Within HSE06, the point defect V_P^0 (6-fold site) in monoclinic tungsten diphosphide (36 atoms/cell) is found to have a density of states within about 0.4 eV of the Fermi level of 0.334 states/eV per atom.
A thin film exposing the (100) face of HfNbPd (ca. 8 Å thick, in the ordered crystal's own setting, outermost Pd sites occupied by Ag) was studied in r2SCAN, where its work function equals 3.6 eV.
A (100) slab of V3B2 (P4/mbm, No. 127) (d_slab = 8.5 Å) was studied in r2SCAN, where its work function equals 4.1 eV.
Within HSE06, a (110) slab of lithium gallate (I-42d, No. 122) (d_slab = 9.5 Å) is found to have an ionization energy of 7.3 eV.